Computed values

(2×2)-O/Ru(0001) (0.25 ML, hcp hollow), surface Ru atom (bonded to 9 Ru, and to N of the adsorbate; 1.2 Å below the adsorbate-free surface's top heavy atom) beside reacted N2O (split into N2 (on Ru) and O (on Ru)), adsorbed at a surface density of 0.99 × 10¹⁴ per cm² by PBEsol ΔSCF on r2SCAN+rVV10 geometries (remark: other products may be lower) => EB(Ru 3d5/2) (EF = 0, calibrated to one experimental line) 279.84 eV, ΔBE(Ru 3d5/2) vs. the substrate peak -0.15 eV
clean RuAl(110) slab, surface Ru atom (bonded to 6 Al and 4 Ru, and to Cl of the adsorbate; level with the adsorbate-free surface's top heavy atom; one of 3 alike) beside reacted SnCl4 (split into Cl2Sn (on Ru) and 2 × Cl (on Al and Ru)), adsorbed at a surface density of 1.00 × 10¹⁴ per cm² by PBEsol ΔSCF on r2SCAN+rVV10 geometries (remark: its lab check passed, but had no case like this; its calibration, in a metal, may not carry over; other products may be lower) => EB(Ru 3d5/2) (EF = 0, calibrated to one experimental line) 278.67 eV